Computed values

Crystal, Symmetry, Case, measured, Method, Remark, Result
tetragonal HgCdSn₂P₄, I4̄, temperature: 300, -, r2SCAN+rVV10, -, lattice thermal conductivity in its best direction at 300 K by the Boltzmann equation in r2SCAN 4.95 W/(m K); mean lattice thermal conductivity with one isotope of each element at 300 K by the Boltzmann equation in r2SCAN 4.89 W/(m K); share of the heat-carrying phonons' scattering that is by four-phonon collisions at 300 K by the Boltzmann equation in r2SCAN 21.6 %; free path beyond which half of the heat is carried at 300 K by the Boltzmann equation in r2SCAN 118.2 nm; lattice thermal conductivity along a at 300 K by the Boltzmann equation in r2SCAN 4.95 W/(m K); lattice thermal conductivity along b at 300 K by the Boltzmann equation in r2SCAN 4.95 W/(m K)
monoclinic Li₅Mn₄Ga₅CrTe₁₅, Cm, temperature: 300, -, r2SCAN, without scattering by spins, lattice thermal conductivity in its best direction at 300 K by the Boltzmann equation in r2SCAN 1.13 W/(m K); mean lattice thermal conductivity with one isotope of each element at 300 K by the Boltzmann equation in r2SCAN 0.97 W/(m K); lattice thermal conductivity along a at 300 K by the Boltzmann equation in r2SCAN 0.69 W/(m K); lattice thermal conductivity along b at 300 K by the Boltzmann equation in r2SCAN 1.13 W/(m K); lattice thermal conductivity along c at 300 K by the Boltzmann equation in r2SCAN 1.06 W/(m K)
ilmenite magnesium metastannate, -, "temperature: 300, grain: 20", "MgSnO3 (phase not stated): thermal conductivity = 0.0761 W/(cm K), or 7.61 W/(m K) (317.3 K, bulk density 5.18 g/cm3, water absorption 0.26%)", r2SCAN, -, lattice thermal conductivity in its best direction at 300 K by the Boltzmann equation in r2SCAN 14.19 W/(m K); mean lattice thermal conductivity with one isotope of each element at 300 K by the Boltzmann equation in r2SCAN 14.34 W/(m K); share of the heat-carrying phonons' scattering that is by four-phonon collisions at 300 K by the Boltzmann equation in r2SCAN 3.7 %; free path beyond which half of the heat is carried at 300 K by the Boltzmann equation in r2SCAN 96.7 nm; lattice thermal conductivity along a at 300 K by the Boltzmann equation in r2SCAN 14.19 W/(m K); lattice thermal conductivity along b at 300 K by the Boltzmann equation in r2SCAN 14.19 W/(m K)
orthorhombic Au₃NbTe₄, Fmm2, -, -, r2SCAN+rVV10, -, lattice thermal conductivity in its best direction at 300 K by the Boltzmann equation in r2SCAN 0.74 W/(m K)
rhombohedral Y₄NiRh₃BiTe₃, R3m, temperature: 300, -, r2SCAN+rVV10, -, lattice thermal conductivity in its best direction at 300 K by the Boltzmann equation in r2SCAN 4.01 W/(m K); mean lattice thermal conductivity with one isotope of each element at 300 K by the Boltzmann equation in r2SCAN 3.95 W/(m K); share of the heat-carrying phonons' scattering that is by four-phonon collisions at 300 K by the Boltzmann equation in r2SCAN 7.0 %; free path beyond which half of the heat is carried at 300 K by the Boltzmann equation in r2SCAN 26.6 nm; lattice thermal conductivity along a at 300 K by the Boltzmann equation in r2SCAN 3.87 W/(m K); lattice thermal conductivity along b at 300 K by the Boltzmann equation in r2SCAN 3.87 W/(m K)
B1 zinc oxide, -, -, -, r2SCAN, -, lattice thermal conductivity in its best direction at 300 K by the Boltzmann equation in r2SCAN 10.27 W/(m K)
tetragonal strontium molybdate, -, -, -, r2SCAN, -, lattice thermal conductivity in its best direction at 300 K by the Boltzmann equation in r2SCAN 3.89 W/(m K)
tetragonal CuBe₁₈BSe₂₀, P4̄2m, temperature: 300, -, r2SCAN, -, lattice thermal conductivity in its best direction at 300 K by the Boltzmann equation in r2SCAN 43.66 W/(m K); mean lattice thermal conductivity with one isotope of each element at 300 K by the Boltzmann equation in r2SCAN 51.10 W/(m K); share of the heat-carrying phonons' scattering that is by four-phonon collisions at 300 K by the Boltzmann equation in r2SCAN 5.0 %; free path beyond which half of the heat is carried at 300 K by the Boltzmann equation in r2SCAN 210.9 nm; lattice thermal conductivity along a at 300 K by the Boltzmann equation in r2SCAN 43.66 W/(m K); lattice thermal conductivity along b at 300 K by the Boltzmann equation in r2SCAN 43.66 W/(m K)